First-principles data

Task: estimate the r2SCAN+rVV10 result for a free-standing (11-20) film of 7 cation layers cut from hexagonal (P-3m1) La2O3 (indexed on a 3.9 × 3.9 × 6.1 Å cell, bare) (remark: not checked against measurements; the k-mesh can miss a band edge).
Answer: ionisation energy I (mean of top and bottom faces) 4.08 eV, χ (mean of both faces) 0.92 eV and calculated Eg (counting any surface states) 3.16 eV

Task: estimate the ωB97M-V/C-PCM//B3LYP-D4 result for neutral aqueous hydrolysis of Ge(SiH₃)(OH)F–SiH₃ (a cluster mimicking SiGe) at the Ge–Si bond (direct mechanism in pure water, no adduct, 3 extra explicit H2O, alternative to the lowest-energy path found) (remark: this method missed its lab check; ωB97M-V's barriers for Ge and SiGe are far above those from measured etch rates).
Answer: overall free-energy barrier ΔG‡ (25 °C, largest climb from the reactants or any earlier minimum) 168.8 kJ/mol

Q: What does LAK on r2SCAN geometries give for an In atom (with a share of the trapped electrons; neighbours O at 2.09, 2.12, 2.25 and 2.30 Å; nearest metal In at 2.82 Å; 2.74 Å from the defect) at interstitial H (charge -1; as a hydroxyl; nearest metals Ga at 2.5 Å, Ga at 2.6 Å, In at 2.7 Å, In at 3.2 Å and Ga at 3.2 Å) in amorphous In-Ga mixed oxide with a molar In-to-Ga ratio of 1:2 (remark: such values missed their lab check, which had only other elements; a learned potential made the glass; metals trap two of the electrons, and in HSE06 such forms are almost never as stable as charge +1; the sign means little, as η is near 1)?
A: The quadrupole coupling constant C_Q of ¹¹⁵In is 192 MHz and the asymmetry parameter η of the electric field gradient tensor is 0.96.

Q: What does PBEsol ΔSCF on r2SCAN+rVV10 geometries give for a C atom (bonded to 3 C and Ru; one of 2 alike) of intact adsorbed Ru(EtCp)2 on hydroxylated monoclinic ZrO₂(1̄11) surface (4.5 bridging OH/nm²) (adsorbate coverage of 0.75 per nm²) (remark: not checked against measurements)?
A: The core-level C 1s binding-energy shift (relative to C bonded to 3 C and Ru in gaseous Ru(EtCp)2) is -0.43 eV.